First-principles data

O vacancy with 2 H atoms added near the interface between orthorhombic Hf0.5Zr0.5O2(100) and amorphous Al2O3, 0.7 Å into the amorphous Al2O3 from interface 1 / TASK (remark: one site in one model; the same calculation in HSE06 missed its lab check) / defect charge transition energy (+2/0) above the valence band edge of orthorhombic Hf0.5Zr0.5O2 3.23 eV